Simulation summary

We ran r²SCAN on FeCrB$_2$O$_6$ in R$\bar{3}$ (transition: Curie) and found that its energy of disordered spins above the order is 47 meV per spin, its share of their size that disordered spins keep is 101 % and its change of pressure as the spins disorder is 0.7 GPa. When Ca3Mn2P2F4 in I4/mmm (transition: Néel) is calculated with r²SCAN, the energy of disordered spins above the order is 219 meV per spin, the share of their size that disordered spins keep is 100 % and the change of pressure as the spins disorder is 0.4 GPa. When Mn$_2$Ca$_3$N$_2$F$_4$ in Immm (transition: Néel) is calculated with r²SCAN, the energy of disordered spins above the order is 203 meV per spin, the share of their size that disordered spins keep is 102 % and the change of pressure as the spins disorder is 1.0 GPa. We ran PBE on MnNiBe2 in Fm-3m (transition: Curie) and found that its energy of disordered spins above the order is 126 meV per spin, its share of their size that disordered spins keep is 94 % and its change of pressure as the spins disorder is -0.5 GPa.